Calculated properties

[r²SCAN+rVV10] Ti4InAlN2 [P-3m1] (remark: without scattering by electrons; metallic, and in good metals electrons carry most of the heat; the lattice part leaves out scattering by electrons, so may be too high): lattice thermal conductivity along a at 300 K by the Boltzmann equation in r2SCAN = 29.41 W/(m K), lattice thermal conductivity along b at 300 K by the Boltzmann equation in r2SCAN = 29.41 W/(m K), lattice thermal conductivity along c at 300 K by the Boltzmann equation in r2SCAN = 6.10 W/(m K), mean lattice thermal conductivity with one isotope of each element at 300 K by the Boltzmann equation in r2SCAN = 22.92 W/(m K), lattice thermal conductivity in its best direction at 300 K by the Boltzmann equation in r2SCAN = 29.41 W/(m K)
[r²SCAN+rVV10] InHg8 (130) [C2/m, #12]: work function = 4.31 eV
[DD-r²SCANH with spin-orbit coupling] InAsO3 [Pnma]: excess of the least direct gap over the band gap by DD-r2SCANH = 0.15 eV
[r²SCAN+rVV10] PdNb2S6 [C2/m, #12]: volume = 19.5 Å³/atom